{"formula": "VMn3P4", "sg": "Pm, #6", "case": "spin polarization neglected", "xc": "r2SCAN", "density [g/cm^3]": 5.97, "cohesion energy [eV atom⁻¹]": 3.98, "total density of states (TDOS) at EF [per eV per atom]": 0.902}
{"formula": "Tl5Nb2S4Cl9", "sg": "Immm", "xc": "r²SCAN+rVV10", "density [g/cm^3]": 5.37, "E_compound − E_competing phases [meV per atom]": -8, "cohesion energy [eV atom⁻¹]": 3.73}
{"formula": "Ag8Zn3Sc4TiF28", "sg": "Pm, #6", "xc": "r2SCAN", "density [g/cm^3]": 4.84, "E_compound − E_competing phases [meV per atom]": 86, "cohesion energy [eV atom⁻¹]": 4.40}
{"formula": "Nb4Ga2C", "sg": "Fd-3m, #227", "xc": "r2SCAN", "density [g/cm^3]": 8.18, "E_compound − E_competing phases [meV per atom]": 54, "cohesion energy [eV atom⁻¹]": 6.06, "total density of states (TDOS) at EF [per eV per atom]": 0.32}
{"formula": "β-magnesium antimonide", "xc": "r²SCAN+rVV10", "density [g/cm^3]": 3.60, "E_compound − E_competing phases [meV per atom]": -99, "cohesion energy [eV atom⁻¹]": 2.70, "measured": "Mg3Sb2 (P-3m1): density 4.088 g/cm³ (298 K)"}
{"formula": "AgZnGaTe3", "sg": "C222_1, #20", "xc": "r2SCAN", "density [g/cm^3]": 5.78, "E_compound − E_competing phases [meV per atom]": 9, "cohesion energy [eV atom⁻¹]": 2.74}
{"formula": "HgSnBi2", "sg": "Pmmn, #59", "xc": "r²SCAN+rVV10", "density [g/cm^3]": 10.49, "E_compound − E_competing phases [meV per atom]": 94, "cohesion energy [eV atom⁻¹]": 2.20, "total density of states (TDOS) at EF [per eV per atom]": 0.46}
{"formula": "In2GeS", "sg": "I-42d", "xc": "r²SCAN+rVV10", "density [g/cm^3]": 5.07, "E_compound − E_competing phases [meV per atom]": 33, "cohesion energy [eV atom⁻¹]": 3.43}